{"formula": "thermal (plasma-free) ALD of Mo on Mo(110), MoO2Cl2 + HCOOH chemistry", "case": "doses: 10 Pa for 2 s then 100 Pa for 10 s, with 5 s purges", "xc": "a mean-field microkinetic model on rev-vdW-DF2 (worse than guessing on published processes)", "remark": "this model missed its lab check; saturation is unsure, as dense layers rebuild the surface; rests on which adsorbates are assumed to crowd each other; the precursor may go on decomposing, so the real window may end far lower; the film may be impure; by-products leave only because the model's crowding weakens their binding", "T_low of the atomic layer deposition window, scanned from 50 to 400 °C [°C]": 50, "upper temperature limit of the ALD window (scanned from 50 to 400 °C) [°C]": 50}
{"formula": "thermal ALD of Rh on Rh(111) from Rh(acetylacetonate)(CO)2, followed by (CH3)2NNH2", "case": "doses: 10 Pa for 2 s then 100 Pa for 10 s, with 5 s purges, acac: acetylacetonate", "xc": "a mean-field microkinetic model on RPBE//rev-vdW-DF2 (worse than guessing on published processes)", "remark": "this model missed its lab check; the model has no sink for the precursor's carbon, so any that stays limits growth", "T_low of the atomic layer deposition window, scanned from 50 to 400 °C [°C]": 300}
{"formula": "thermal ALD of Ru on Ru(0001) from Ru(2,3-dimethylbutadiene)(CO)3, followed by H2O", "case": "doses: 10 Pa for 2 s then 100 Pa for 10 s, with 5 s purges, dmbd: 2,3-dimethylbutadiene", "xc": "a mean-field microkinetic model on optB88-vdW//rev-vdW-DF2 (worse than guessing on published processes)", "remark": "this model missed its lab check; the model has no sink for the precursor's carbon, so any that stays limits growth", "T_low of the atomic layer deposition window, scanned from 50 to 400 °C [°C]": 300}
{"formula": "thermal ALD of Ir on Ir(111) from Ir(acetylacetonate)(CO)2, followed by O3", "case": "doses: 10 Pa for 2 s then 100 Pa for 10 s, with 5 s purges, acac: acetylacetonate", "xc": "a mean-field microkinetic model on r²SCAN+rVV10//rev-vdW-DF2 (worse than guessing on published processes)", "remark": "this model missed its lab check; the model has no sink for the precursor's carbon, so any that stays limits growth; saturation is unsure, as dense layers rebuild the surface", "T_low of the atomic layer deposition window, scanned from 50 to 400 °C [°C]": 150}